Calculations on orthorhombic Na₂CdO₂ (Pbcn) (ion: Na, by: vacancy, directions: 1) with r2SCAN (on a learned potential's structures, which DFT didn't relax again where its forces were small, with any size correction from that potential's own relaxations) yield a Na migration energy Em (vacancy mechanism) of 0.18 eV.
With r2SCAN+rVV10 (on a learned potential's structures, which DFT didn't relax again where its forces were small, with any size correction from that potential's own relaxations), we obtain for monoclinic Na₂La₂SnSe₅ (C2/m) (ion: Na, by: vacancy, directions: 1) a Na migration energy Em (vacancy mechanism) of 0.99 eV.
Calculations on monoclinic NaYCl₄ (P2/m) (ion: Na, by: vacancy, directions: 1) with r2SCAN+rVV10 (on a learned potential's structures, which DFT didn't relax again where its forces were small, with any size correction from that potential's own relaxations) yield a Na migration energy Em (vacancy mechanism) of 0.42 eV.
With r2SCAN (on a learned potential's structures, which DFT didn't relax again where its forces were small, with any size correction from that potential's own relaxations), we obtain for trigonal NaVWO₆ (P3) (ion: Na, by: vacancy, directions: 1) a Na migration energy Em (vacancy mechanism) of 1.18 eV.
With r2SCAN (on a learned potential's structures, which DFT didn't relax again where its forces were small, with any size correction from that potential's own relaxations), we obtain for cubic Na₂S (ion: Na, by: vacancy, directions: 1) a Na migration energy Em (vacancy mechanism) of 0.30 eV.